{"formula": "cubic perovskite strontium ferrate(IV)", "sg": "Pm-3m", "case": "phosphorus at the oxygen position (P(O)), 1/24 substitution", "xc": "HSE06", "density of states within about 0.4 eV of the Fermi level [states/eV per atom]": 0.051, "net spin moment of the cell [μB]": 35.63, "largest spin moment on one atom [μB]": 4.071}
{"formula": "Ca3Pd4Sn2 (010)", "sg": "C2/m", "case": "6.8 Å thin film", "xc": "r2SCAN", "work function [eV]": 3.63}
{"formula": "Ba3Sr3TiO8", "sg": "C2/m", "xc": "HSE06", "formation energy [eV per atom]": -2.81}
{"formula": "Ir3Ni (110)", "sg": "P4/mmm", "case": "3.8 Å thin film", "xc": "HISS", "work function [eV]": 5.80}
{"formula": "Zr4VN4", "sg": "I4/m", "xc": "PET-OMat-S (machine-learned potential)", "remark": "without LO-TO splitting", "highest zone-center phonon [cm⁻¹]": 578}
{"formula": "K2TeBr4I2 (001)", "sg": "C2/m", "case": "6.4 Å thin film", "xc": "HSE06", "electron affinity [eV]": 3.72}
{"formula": "RbKAuBr4", "sg": "Pmmm", "xc": "vdW-DF3-opt1", "formation energy [eV per atom]": -1.32}
{"formula": "Mg2Cd2HgSeTe4", "sg": "Cm", "xc": "r2SCAN", "volume [Å³ per atom]": 33.3}
{"formula": "Y4Ir3Cu", "sg": "P4/mmm", "xc": "PET-OMat-S (machine-learned potential)", "volume [Å³ per atom]": 20.4}
{"formula": "GeC", "sg": "P-6m2", "case": "Si substituting for Ge (3-fold site), 1 in 16", "xc": "HSE06", "calculated widest gap near the Fermi level [eV]": 1.172, "calculated gap between filled and empty levels [eV]": 1.172}
{"formula": "Sr3V2AsO7", "sg": "Cm", "case": "far pair", "xc": "r2SCAN", "shortest distance between the two As atoms [Å]": 6.239}
{"formula": "Sc4AsTe3", "sg": "Cmmm", "case": "silicon at the arsenic position (Si(As)), 1/4 substitution", "xc": "r2SCAN+D3(BJ)-ATM", "density of states within about 0.4 eV of the Fermi level [states/eV per atom]": 0.534}
{"formula": "AuAg7", "sg": "Fm-3m", "case": "magnesium at the silver position (Mg(Ag)) (next to 12 Ag), 1/28 substitution", "xc": "PBEsol", "substitution energy [eV]": -0.68}
{"formula": "YNi3Zn2", "sg": "Cmmm", "case": "lanthanum at the yttrium position (La(Y)), 1/6 substitution", "xc": "r2SCAN", "lattice constant a [Å]": 5.065, "lattice constant b [Å]": 8.508, "lattice constant c [Å]": 4.030, "mean distance from the doped site to its 18 nearest neighbours [Å]": 3.123, "change in volume per atom [%]": 0.980}
{"formula": "Cs2MoOCl5", "sg": "I4mm", "case": "sulfur at the oxygen position (S(O)), 1/4 substitution", "xc": "RS-DDH", "calculated widest gap near the Fermi level [eV]": 3.683, "calculated gap between filled and empty levels [eV]": 3.683, "net spin moment of the cell [μB]": 4, "largest spin moment on one atom [μB]": 0.869}
{"formula": "K4CuAgSbBi", "sg": "Cm", "xc": "PBEsol", "volume [Å³ per atom]": 32.9}